First-principles data

CsTlTe [P3m1], (11-20) surface, thickness t = 12.4 Å; hybrid DFT (HSE06); calculated minimum direct band gap: 1.623 eV
RbHgF2Br [P21/m]; hybrid DFT (HSE06); calculated minimum direct band gap: 3.869 eV